With DD-PBE0 on HSE06 geometries, we obtain for W on In's site next to a vacancy of Ga in InGaZnO4 (space group P2/m) (Ga and Zn ordered in rows, charge +2, spin 1, on the In site with 6 O at a mean 2.19 Å, about C1 symmetry, nucleus: O with 2 Ga at 1.89 to 2.17 Å and 2 Zn at 1.98 to 1.99 Å, 4.27 Å from the atom with the most spin) (remark: the sign means little, as η is near 1) a quadrupolar coupling constant χ of oxygen-17 of 2.83 MHz.
Calculations on V_O-V_O in low quartz (SiO2) (charge +1, spin 1/2, about C1 symmetry, nucleus: O with 2 Si at 1.61 to 1.64 Å, 1.64 Å from the atom with the most spin, the lower in isotropic coupling's size of 2 such) with r2SCAN on HSE06 geometries (remark: this charge is never the stable one) yield a quadrupolar coupling constant χ of oxygen-17 of -5.23 MHz and a N↑ − N↓ in the atom's Voronoi cell of 0.067 electrons.
Calculations on the N_O defect in hafnon (HfSiO4) (charge 0, spin 1/2, about Cs symmetry, nucleus: O with 1 Si at 1.63 Å and 2 Hf at 2.11 to 2.28 Å, 2.82 Å from the atom with the most spin, mean of 2 alike) with PBEsol on HSE06 geometries (remark: the sign means little, as η is near 1) yield a quadrupolar coupling constant χ of oxygen-17 of 2.49 MHz.
With r2SCAN on HSE06 geometries, we obtain for As on Hf's site in monoclinic HfO2 (space group P21/c) (charge -2, spin 1/2, about C1 symmetry, nucleus: O with 3 Hf at 2.04 to 2.14 Å, 3.31 Å from the atom with the most spin) (remark: this charge is never the stable one) a quadrupolar coupling constant χ of oxygen-17 of 0.73 MHz and a N↑ − N↓ in the atom's Voronoi cell of 0.037 electrons.